Computed values

Task: estimate the rev-vdW-DF2//r2SCAN+rVV10 result for SiH(NMe2)3 adsorbed on 4H-SiC(0001), with one H on each top Si atom (molecular adsorption, coverage 1.02 nm⁻²) (remark: not checked against measurements).
Answer: adsorption energy E_ads (negative = exothermic) -0.46 eV